RbTaOF4 (Immm) by r2SCAN+rVV10 → volume per atom 20.1 Å³ per atom
monoclinic CmHfTa₃C₅ (P2₁/m) by r²SCAN → E_f -0.71 eV per atom
cubic Yb₃AsN (Pm-3m) by r²SCAN → modulus of elasticity in shear 51.4 GPa, Young's modulus E 125 GPa
trigonal K₄Li₃As₇Te₇O₄₂ (P3) by r²SCAN → volume per atom 14.3 Å³ per atom
monoclinic nickel palladium sulfide Ni₂PdS₆ (P2₁/c) by r2SCAN+rVV10 → volume per atom 17.5 Å³ per atom
tetragonal copper magnesium scandium selenide Cu₂MgScSe₄ (I-42m) by GGA-PBE → E_f -0.79 eV per atom
hexagonal GdZnTl intermetallic (P6₃/mmc) by r²SCAN → highest magnetic moment on any atom 7.27 μB, magnetization 1.25 T, magnitude of the spin polarisation of the Fermi-level density of states 7 %, energy change from FM to the most stable non-FM ordering 3 meV per magnetic atom
rhombohedral thallium lanthanum selenide TlLaSe₂ (R-3m), element: Tl by r2SCAN, harmonic → 1D u_rms(Tl) at 298 K (r2SCAN) 0.166 angstrom